* tetragonal K2CdGeO4 (space group I-4, No. 82), gap: HSE06: the Bethe-Salpeter equation (on r2SCAN's bands) Bethe-Salpeter binding energy E_b of the first singlet exciton 0.620 eV, splitting between the lowest singlet and the lowest bright exciton 0.000 meV, total oscillator strength f_tot of the first bright exciton 1.08 per nm³, oscillator strength of the first bright exciton along its strongest polarization direction 3.3 per nm³, singlet–triplet energy gap ΔE_ST 159.2 meV